DFT results

Compound	Symmetry	Case	Functional	Remark	Result
alpha-cristobalite-type BeF2	-	O substitutional on F, substitution level 1/16	HSE06	-	substitution energy E_sub 3.85 eV
SrRh2B2	Fddd, no. 70	Ta substitutional on Sr, substitution level 1/8	PBEsol	-	substitution energy E_sub 3.90 eV
IrAuSn4	P4/mmm	-	PET-OMat-S (machine-learned potential)	-	G_VRH 15.84 GPa; Hill-averaged Young's modulus 44.51 GPa; C11 98.90 GPa; C12 76.19 GPa; C13 63.05 GPa; C33 99.30 GPa
Mn2CoGe	F-43m	Al substituting for Ge, 1 in 8	PBEsol+DMFT	-	largest local d moment surviving at long times in the paramagnet 3.334 μB; largest instantaneous d-shell magnetic moment 3.536 μB
VW4Si10	Fmmm, no. 69	(001) facet, d_slab = 11.3 Å	HSE06	doubtful: it includes the strain energy of another functional's geometry	γ_surf 2.68 J/m2
FeAg2CuO4	P2/m, no. 10	-	r²SCAN	doubtful	maximum spin magnetic moment on a single atom 1.670 μB
La5Ir2	C2/c	-	PBEsol	-	volume per atom 28.9 Å³/atom
ZrMoSi	Pnma, no. 62	(001) facet, d_slab = 8.2 Å	MS-B86bl	-	work function φ 3.93 eV
Ge4Se3Te	Pm	neutral Se-on-Te antisite, 32-atom cell	r²SCAN+rVV10	-	average displacement of first-nearest-neighbor atoms away from the defect site -0.129 Å; maximum host-atom displacement 0.146 Å
Cs2SrSn2S4	C2/m, no. 12	-	HSE06	-	avg. distance from Cs to its 12 NNs 3.886 Å
Y2PdAs2	P63mc, no. 186	(11-20) facet, d_slab = 6.4 Å	HISS	doubtful: this k-mesh is coarse for a metal	electron affinity χ 3.74 eV
LuMoO4Cl	P-1, no. 2	(001) facet, d_slab = 13.0 Å	r²SCAN+SOC	-	γ_surf 0.42 J/m2